According to r2SCAN, In_Hf near the a-HfO₂/a-InGa₃Zn₂O₈ interface (within a-HfO₂, 0.6 Å beyond interface 2, first shell of 6 O) (remark: one site in one model; a metastable level in HSE06; the same calculation in HSE06 missed its lab check) has a transition level above valence band of amorphous InGa3Zn2O8 (0/-1) of 0.27 eV.